* a single Nb adatom on Cu(111): transition-state theory on PBEsol with r²SCAN+rVV10's prefactor (remark: the same calculation in r2SCAN+rVV10 missed its lab check on barriers; only a scale, as the barrier is under 3 kT) jump rate per path along the easiest diffusion direction at 25 °C 1e+12 s⁻¹, jump rate per path along the easiest diffusion direction at 100 °C 1.1e+12 s⁻¹, jump rate per path along the easiest diffusion direction at 250 °C 1.2e+12 s⁻¹, jump rate per path along the easiest diffusion direction at 400 °C 1.2e+12 s⁻¹
* a single Au adatom on Ru(10-10): transition-state theory on PBEsol (remark: the same calculation in r2SCAN+rVV10 missed its lab check on barriers) jump rate per path along the easiest diffusion direction at 25 °C 2.5e+08 s⁻¹, jump rate per path along the easiest diffusion direction at 100 °C 1.7e+09 s⁻¹, jump rate per path along the easiest diffusion direction at 250 °C 1.5e+10 s⁻¹, jump rate per path along the easiest diffusion direction at 400 °C 4.9e+10 s⁻¹